Computed values

DFT-LDA run on CrF3 (R-3c), neutral fluorine-site vacancy (V(F)), 32-site supercell, μ_F at the F-rich limit (remark: doubtful: it includes the strain energy of another functional's geometry) finished: E_form = 5.1 eV